Within ωB97M-V//ωB97X-D3(BJ), the gas-phase dissociative ionization e⁻ + NbF4(OtBu) → NbF3(OtBu) + F⁺ + 2 e⁻ (remark: not checked against measurements) is found to have a reaction threshold energy from thermochemistry at 0 K of 22.80 eV.